DFT results

LDA predicts that an α-In2Se3-type monolayer of In2Se3 (in a form with sixfold metals and the middle anion centred (AbCaB), on the polar form's lattice) (remark: not checked against measurements) has an energy relative to the polar form of 45.30 meV per 5-atom cell.